First-principles data

* dehydrated amorphous SiO₂ with strained, exposed Si sites and 1.4 free OH/nm², surface O atom (bonded to Si, and to C of the adsorbate; 1.2 Å below the adsorbate-free surface's top heavy atom) beside reacted benzaldehyde (inserted into a surface Si-O bond), coverage 0.69 per nm²: PBEsol ΔSCF on r2SCAN+rVV10 geometries (remark: its lab check passed, but had no case like this; one small patch, and a learned potential made the glass; the surface is metastable, as it has a lower form; other products may be lower) core-level O 1s binding energy (from the vacuum level of the adsorbate-free surface, calibrated to one measured line) 537.83 eV, core-level O 1s binding-energy shift (relative to the substrate's own line) -0.34 eV
* amorphous HfO2 with 6.7 OH per nm², surface O atom (bonded to H and Hf, and to Hf of the adsorbate; accepting an H bond from O; 1.7 Å below the adsorbate-free surface's top heavy atom) beside the adsorbed product of the step O-H* + Hf(NMe2)4 → O-Hf(NMe2)3* + HNMe2, coverage 0.84 per nm²: r2SCAN ΔSCF on r2SCAN+rVV10 geometries (remark: its lab check passed, but had no case like this; one small patch, and a learned potential made the glass; the product may have lower forms) core-level O 1s binding energy (from the vacuum level of the adsorbate-free surface, calibrated to one measured line) 536.29 eV, core-level O 1s binding-energy shift (relative to the substrate's own line) 1.94 eV, initial-state part of the O 1s shift (relative to the substrate's own line) 1.05 eV, final-state (screening) part of the O 1s shift (relative to the substrate's own line) 0.89 eV
* pristine (0001) facet of α-phase Al₂O₃, O atom (in C4H10AlO; bonded to C and Al, and to Al of the surface) of reacted AlMe2(OiPr) (split into C4H10AlO (on Al and O) and CH3 (on Al)), coverage 0.73 per nm²: PBEsol ΔSCF on r2SCAN+rVV10 geometries (remark: its lab check passed, but had no case like this; other products may be lower) core-level O 1s binding energy (from the vacuum level of the adsorbate-free surface, calibrated to one measured line) 537.65 eV, core-level O 1s binding-energy shift (relative to the substrate's own line) 2.18 eV